Calculated properties

Task: estimate the PBEsol result for Eu2PdPtGe6 (space group Amm2).
Answer: magnetization M 1.35 μ_B/atom

Q: What does r²SCAN give for BeZn3O4 (space group I-42m)?
A: The lowest zone-center optical phonon frequency (negative if imaginary) is 144.8 cm^-1, the average high-frequency dielectric constant is 3.891, the directionally averaged long-wavelength refractive index is 1.973 and the optical birefringence (extraordinary minus ordinary) is -0.001.

Task: estimate the HSE06 result for Cd2In2O5 (space group R3m).
Answer: electron effective mass m* 0.20 mₑ

Q: What does r²SCAN give for WRu2Ni (space group P4/mmm) (remark: without LO-TO splitting)?
A: The maximum zone-center phonon frequency (no LO-TO splitting) is 235 cm^-1.

Q: What does HSE06 give for Cu2HgSnSe3Te (space group Cm)?
A: The V/N is 26.2 Å3/atom.

Task: estimate the r²SCAN result for TlSbF4 (space group C2) (+2% biaxial strain in the (001) plane, other dimensions held) (remark: without LO-TO splitting).
Answer: maximum zone-center phonon frequency (no LO-TO splitting) 521 cm^-1

Task: estimate the HSE06 result for chalcopyrite copper gallium diselenide.
Answer: calculated electronic band gap 1.38 eV
When it is measured, the band gap is 1.67 eV (chalcopyrite).

Task: estimate the BEEF-vdW result for Ti4MoIr3 (space group P4/mmm).
Answer: V/N 15.3 Å3/atom

Task: estimate the HSE06 result for HfMoSn (space group I4/mmm).
Answer: lowest zone-center optical phonon frequency (negative if imaginary) 74.61 cm^-1

Q: What does TASK give for anti-Ruddlesden-Popper Ca4Sb2O (space group I4/mmm)?
A: The calculated electronic band gap is 1.90 eV.

Task: estimate the LDA result for CsMg4P3 (space group P4/mmm).
Answer: V/N 23.9 Å3/atom

Task: estimate the TM result for Ca3Cd6BiSb2 (space group C2/m) (remark: doubtful).
Answer: DOS near EF (about ±0.4 eV) 0.343 states/eV per atom

Task: estimate the evGW0@PBEsol result for Sc2InAlN4 (space group P2/m) (+2.4% uniaxial strain along [100]).
Answer: calculated electronic band gap 2.82 eV

Task: estimate the r²SCAN result for HfNb3Mo2N6 (space group P3m1).
Answer: ΔEf -1.00 eV atom⁻¹

Task: estimate the PBEsol result for La2Sc3In2N7 (space group R3m).
Answer: Debye temperature ΘD from the average sound velocity 498.7 K

Task: estimate the r²SCAN result for InAl4Sb2P3 (space group Cm) (remark: doubtful).
Answer: hole conductivity effective mass (directional harmonic mean) 0.367 mₑ

Task: estimate the HSE06 result for YInSc2Te2 (space group P4mm).
Answer: ΔEf -0.69 eV atom⁻¹

Q: What does RPA@r²SCAN give for antiperovskite Cr3PtN (remark: not the ground state; doubtful)?
A: The ΔEf is -0.38 eV atom⁻¹.

Q: What does r²SCAN give for InAl4Sb5 (space group Imm2) (-1.5% biaxial strain in the (001) plane)?
A: The lowest zone-center optical phonon frequency (negative if imaginary) is 43.33 cm^-1, the average high-frequency dielectric constant is 10.81 and the directionally averaged long-wavelength refractive index is 3.289.

Q: What does r²SCAN give for InGa5BAs7 (space group R3m) (+3% uniaxial strain along [0001]) (remark: without LO-TO splitting)?
A: The maximum zone-center phonon frequency (no LO-TO splitting) is 597 cm^-1.

Q: What does HSE06 give for Ba2TiSnO6 (space group Fm-3m) (at 3 GPa)?
A: The V/N is 13.1 Å3/atom.

Task: estimate the HSE06 result for MgCd3SeTe3 (space group P3m1) (-0.75% uniaxial strain along [11-20]).
Answer: lowest zone-center optical phonon frequency (negative if imaginary) 25.83 cm^-1

Q: What does PBEsol give for HfMoSi2C4 (space group P3m1) (-2% biaxial strain in the (0001) plane) (remark: doubtful: the average over energy may be far from the value at the Fermi level itself, and can even change the other way)?
A: The DOS near EF (about ±0.2 eV) is 0.426 states/eV per atom.

Task: estimate the PET-OMat-S (machine-learned potential) result for Ba2Ga3Si (space group Amm2).
Answer: V/N 28.4 Å3/atom